According to r²SCAN+rVV10, TiCoNiZn in F-43m, no. 216 has a density of states within about 0.2 eV of the Fermi level of 0.837 states/eV per atom and a mean Fermi velocity of 2.838 10⁵ m/s. According to HSE, MgCoCuO3 in Pmn21, no. 31 (remark: doubtful: it includes the strain energy of another functional's geometry) has an energy of mixing from MgCu2O3 and MgCo2O3 in the Pmmn structure of -59.53 meV/atom. At the PET-MAD-S 1.6 (machine-learned potential) level, TaV2N3 in R32, no. 155 shows an energy of formation of -1.38 eV per atom. At the SevenNet-0 (machine-learned potential) level, neutral Te_Se (site 3 of 6) in NbW3Se6Te2 in Pm, no. 6 (24-atom supercell, elemental reference states) (remark: doubtful: it includes the strain energy of another functional's geometry) shows a defect formation energy of 0.67 eV. According to LDA, Pb_In in InGa5S6 in P3m1, no. 156 (1-in-4 replacement) (remark: doubtful: the moment doesn't fit the electron count, so bands are partly filled on this k-mesh) has a net spin moment of the cell of 0.556 μB and a largest spin moment on one atom of 0.093 μB. At the GGA-PBEsol level, neutral v_O (site 3 of 3) in Zn2V3MnO8 in C2/m, no. 12 (28-atom supercell) shows a mean outward shift of the defect site's first shell of neighbours of -0.224 Å and a largest shift of a host atom of 0.490 Å. According to MS0, a neutral Ti vacancy in TiNb2 in I4/mmm (27-atom cell, Nb-rich) (remark: doubtful: it includes the strain energy of another functional's geometry) has a defect formation energy of 2.55 eV. At the r²SCAN level, Hf_Ca (next to 3 Ba, 1 Ca and 4 Sr) in Ba2Sr2Ca3 in R-3m, no. 166 (1-in-12 replacement) shows a substitution energy of 2.52 eV. At the r²SCAN level, a HfNb2TiO8(100) slab in Imm2, no. 44 (thickness t = 10.1 Å) (remark: doubtful: a label or description may not fit the structure that was computed) shows a surface energy of 0.88 J/m². According to r²SCAN+rVV10, Sn substituting for Ge in MgAg2GeS4 in I-4 (1 in 5) has a computed widest gap near the Fermi level of 1.606 eV and a computed gap between filled and empty levels of 1.606 eV. According to r²SCAN, neutral V_P (site 3 of 3) in In5P3AsSb in Cm, no. 8 (30-atom supercell) has a mean outward shift of the defect site's first shell of neighbours of -0.172 Å and a largest shift of a host atom of 0.582 Å. At the GGA-PBEsol level, Zn3AsBr2I in Pm shows a lattice constant a of 6.646 Å, a lattice constant b of 4.130 Å and a lattice constant c of 7.273 Å.